First-principles data

ordered PbS0.4Se0.2Te0.4 in I4mm, No. 107, at a pressure of 1 GPa by GGA-PBEsol (remark: doubtful: the gap is so narrow that the bands may be inverted) => directionally averaged hole effective mass (harmonic mean) 0.174 m_e
B19 IrW, +1.2% uniaxial strain parallel to [001] by HSE06 => DOS within ~0.2 eV of E_F 0.498 states/eV per atom, strain energy 3.838 meV atom⁻¹, uniaxial stress (tension positive) 6.783 GPa
LuLiCl4 in I4_1/a, No. 88 by GGA-PBEsol => CBM effective mass 1.68 m_e
Sn2NbS5Se in P3m1, No. 156 by r2SCAN+rVV10 => volume per atom 22.3 A^3/atom